## cubic boron monoarsenide, antimony on the boron site
DD-RSH-CAM results
E_ZPL (hole capture, initial charge +1): 0.93 eV
structural relaxation energy after a defect of charge +1 captures a hole: 0.08 eV
average phonon energy for hole capture in charge state +1: 45 meV
lower bound on the electron–phonon coupling strength (Huang–Rhys S) for hole capture at defect charge +1: 1.7
classical nonradiative hole-trapping barrier (defect charge +1 before capture): 2.32 eV
photoluminescence peak energy for radiative recombination of a valence-band hole with the defect in charge state +1: 0.85 eV

## 2H-molybdenum(IV) selenide in P63/mmc, #194, interstitial aluminum atom
DD-RSH-CAM results
remark: a lower state may be missing; this method missed its lab check on levels
ZPL position for electron capture by a center of charge +2: 1.05 eV
Franck-Condon shift d_FC for capture of an electron by a center of charge +2: 0.02 eV
luminescence peak if a centre of charge +2 captures an electron radiatively: 1.02 eV
full width at half maximum of the emission band at 300 K for electron capture at charge +2: 0.08 eV